Computed values

We ran HSE on N replacing O neighboring N replacing O in α-quartz silica [No. 154] (charge +1, spin 1/2, about C1 symmetry, nucleus: O with 2 Si at 1.60 to 1.62 Å, 2.74 Å from the atom with the most spin) and found that its oxygen-17 hyperfine interaction tensor eigenvalue closest to zero is -0.03 MHz, its ¹⁷O HFC principal value Aii (second largest in magnitude) is -0.10 MHz, its ¹⁷O principal hyperfine coupling constant (largest in magnitude) is -11.7 MHz and its core spin-polarisation contribution to A_iso(¹⁷O) is 2.95 MHz.
We ran HSE06 on r2SCAN geometries on an In atom (neighbours O at 2.02, 2.04, 2.10, 2.17 and 2.39 Å; nearest metal Zn at 2.95 Å; 4.6 Å from the defect) at interstitial H (charge 0; as H on metal; nearest metals In at 1.8 Å, Ga at 3.0 Å, Ga at 3.6 Å, Zn at 3.6 Å and Zn at 4.3 Å) in InGaZnO4 (amorphous, low density, 4.75 g/cm³) (remark: a learned potential made the glass; the structure isn't a minimum in HSE06; this method's Ga and In couplings were 30 to 70% too small in two measured radicals; the isotropic part lacks core polarization; this form is never the stable one in HSE06) and found that its isotropic part of the ¹¹⁵In hyperfine tensor is -76.1 MHz, its principal ¹¹⁵In hyperfine coupling constant of least magnitude is -64.8 MHz, its A_mid(¹¹⁵In) (hyperfine principal value of intermediate magnitude) is -81.1 MHz and its A_max(¹¹⁵In) (hyperfine principal value of largest magnitude) is -82.4 MHz.
We ran transition-state theory on ωB97M-V//r2SCAN+rVV10 on the reaction O-H* + HfI4 → O-HfI3* + HI at a full inhibitor layer of trimethoxy(propyl)silane (bound by Si(nPr)(OMe)3 + H* → SiC5H13O2* + CH4O; 2.5 per nm²), less one molecule per cell, on a-HfO2 with an OH site density of 6.7 sites/nm² (1.19 nm² cell, gas at 10 Pa) (remark: not checked against measurements; from a constrained structure, not a true saddle; one patch of a glass that a learned potential made; the constraint may raise the top; the true top may be higher; with estimated vibrations) and found that its Arrhenius activation energy of the reaction from the adsorbed state at 250 °C is 1.40 eV, its common logarithm of the forward reaction rate coefficient (per second, from the adsorbed state) at 250 °C is -0.4 and its lg of the reactive collision probability at the surface at 250 °C is -2.6.
When dicarbonyl(methylcyclopentadienyl)(nitrosyl)molybdenum adsorbed on a-Al2O3 with an OH site density of 7.2 sites/nm² (1.11 nm² cell) is calculated with ωB97M-V//r2SCAN+rVV10 (remark: not checked against measurements; one patch of a glass that a learned potential made; the slab has a lower form), the molecular adsorption energy (negative if bound) is -1.27 eV.
When ruthenium thermal ALD on Ru(0001), precursor Ru3(CO)12, second reactant NH3, third reactant H2 (doses: 10 Pa for 2 s then 100 Pa for 10 s then 100 Pa for 10 s, with 5 s purges) is calculated with a mean-field microkinetic model on optB88-vdW//rev-vdW-DF2 (worse than guessing on published processes) (remark: this model missed its lab check; the model has no sink for the precursor's carbon, so any that stays limits growth; unlimited, CVD-like growth from an endless supply of gas, with solid C favoured), the net Ru GPC at 100 °C is 2.2 atoms/nm², the net Ru GPC at 200 °C is 3200 atoms/nm² and the net Ru GPC at 300 °C is 250000 atoms/nm².
We ran optB88-vdW//rev-vdW-DF2 on the surface reaction MoO(OH)Br2_ads → MoOBr2_ads + OH_ads over Mo(110) (remark: the same calculation in rev-vdW-DF2 missed its lab check; further bonds break past the saddle) and found that its forward barrier Ea,fwd, referenced to the adsorbed reactant is 0.91 eV.
When the reaction SiCl3* + H* → SiCl2* + HCl(g) (elimination from an adsorbed fragment; the group's Cl leaves with the other site's H) at neighbouring atoms of two dimers in one row (Si-SiCl3 and Si-H) on otherwise H-covered Si(001)-2×1 (2.36 nm² cell) is calculated with r2SCAN+rVV10 (remark: not checked against measurements; a lower path may exist; the path's product lies well above the lowest), the activation energy of the reverse reaction starting from the adsorbed products is 0.07 eV and the overall activation energy, largest rise from any state to a later one, with desorption included is 3.47 eV.
We ran scalar-relativistic PBE0 on a free pair of neutral helium and magnesium atoms (lowest electronic state found, relative to the separate atoms) (remark: not checked against measurements) and found that its pair potential V(r) at r = 1.2 Å is 5.059 eV, its pair potential V(r) at r = 1.3 Å is 3.611 eV, its pair potential V(r) at r = 1.4 Å is 2.669 eV, its pair potential V(r) at r = 1.5 Å is 2.036 eV, its pair potential V(r) at r = 1.6 Å is 1.595 eV and its pair potential V(r) at r = 1.8 Å is 1.029 eV.
We ran r2SCAN+rVV10 on a freestanding Hf0.5Zr0.5O2 membrane with (011) faces and 8 cation layers, derived from the antipolar orthorhombic Pbca polymorph (indexed on a 10.0 × 5.2 × 5.1 Å cell, Hf and Zr in alternate planes, bare) (remark: not checked against measurements) and found that its mean d(M–O_2c) on the lower-E_vac face is 2.01 Å, its avg. O Bader charge (bound to 2 cations, lower-E_vac face) is -1.27 e, its mean d(M–O_3c) on the lower-E_vac face is 2.14 Å and its avg. O Bader charge (bound to 3 cations, lower-E_vac face) is -1.32 e.